Simulation summary

* SiS2, freestanding sheet, bilayer, one layer rotated by 180°, S over deeper-lying S: PET-OMat-S+D3(BJ) (machine-learned potential) bilayer E_bind per unit area 0.315 J m⁻²
* monoclinic ordered Hf0.5Ti0.5Ag (P21/m), superlattice with 4/4 periodicity: r2SCAN meta-GGA D_calc 10.16 g/cc, average nearest-neighbor distance 2.824 angstrom, a-axis length 6.506 angstrom, lattice constant b 3.332 angstrom, cell parameter along the c axis 13.33 angstrom, β (conventional cell) 90.04 degrees
* CaTlSCl, freestanding sheet: r2SCAN+rVV10 a-axis length 4.033 angstrom, average nearest-neighbor distance 2.805 angstrom, thickness between the outermost atoms 4.813 angstrom
* monoclinic La2TeSO2 (C2/m), superlattice with 4/4 periodicity: SevenNet-l3i5 (machine-learned potential) E_form -2.54 eV per atom